First-principles data

MS0 run on tetragonal Co5Nb4Sb5 (I-4) finished: theoretical widest gap near the Fermi level = 1.142 eV, theoretical gap between filled and empty levels = 1.142 eV
HSE06 run on Bi4Ge3O12 (I-43d), As substituting for Bi, 1 in 8 finished: theoretical widest gap near the Fermi level = 4.981 eV, theoretical gap between filled and empty levels = 4.981 eV [measured: undoped Bi4Ge3O12 (eulytite, I-43d): band gap = 4.1 eV (298 K, approximate value)]
DD-PBE0 run on tetragonal AgO2Rb5Te (P4/mmm), neutral missing Ag atom, 36-atom host supercell (remark: doubtful: the run may have ended in a false, metastable or unconverged electronic or spin state) finished: theoretical widest gap near the Fermi level = 3.450 eV, theoretical gap between filled and empty levels = 3.450 eV, largest spin moment on one atom = 0.395 μB
DD-r2SCANH run on orthorhombic Na2PtTe2 (Cmc21) finished: theoretical widest gap near the Fermi level = 1.570 eV, theoretical gap between filled and empty levels = 1.570 eV